{"formula": "Ga4NP2As", "sg": "Cm", "case": "Si at the N position, 1 in 4", "xc": "LDA", "remark": "doubtful: it includes the strain energy of another functional's geometry", "substitution energy [eV]": 1.4}